With rVV10, we obtain for BiSb₃S₆ (space group No. 6) (remark: doubtful) a hole effective mass m_h* harmonically averaged over directions of 0.384 mₑ. With DFT (PBEsol), we obtain for KAuCdS₂ (space group No. 13) a hole effective mass m_h* harmonically averaged over directions of 0.889 mₑ, a G_H of 9.31 GPa, a Hill-averaged Young's modulus of 24.69 GPa, a Poisson's ratio from the Hill-averaged bulk and shear moduli of 0.326 and a speed of sound (longitudinal, polycrystalline) of 2.581 km/s. Calculations on B₃P₂N (space group No. 156) with DFT (r2SCAN) yield a hole effective mass m_h* harmonically averaged over directions of 0.369 mₑ. Calculations on Mg₂SiGeN₄ (space group No. 7) with DFT-LDA yield a hole effective mass m_h* harmonically averaged over directions of 1.512 mₑ. Calculations on HfSn2GeO8 (space group Cmmm) with TASK yield a hole effective mass m_h* harmonically averaged over directions of 1.691 mₑ. Calculations on GaSbSe₄ (space group No. 112) with optB88-vdW yield a hole effective mass m_h* harmonically averaged over directions of 0.578 mₑ, a G_H of 5.46 GPa, a Hill-averaged Young's modulus of 14.65 GPa, a second-order elastic constant C11 of 42.18 GPa and a second-order elastic constant C12 of 0.51 GPa. With DFT (r2SCAN), we obtain for Rb₂Cu₂HfS₄ (space group No. 21) (remark: doubtful) a hole effective mass m_h* harmonically averaged over directions of 2.100 mₑ. Calculations on BeAg2GeSe4 (space group I-4) with DFT (r2SCAN) yield a hole effective mass m_h* harmonically averaged over directions of 0.346 mₑ.